Computed values

Task: estimate the r2SCAN+rVV10 result for KTlBr2 (R-3m).
Answer: formation energy per atom -1.45 eV per atom

Task: estimate the r2SCAN+U result for LiFe3O4 (C2/m).
Answer: formation energy per atom -1.67 eV per atom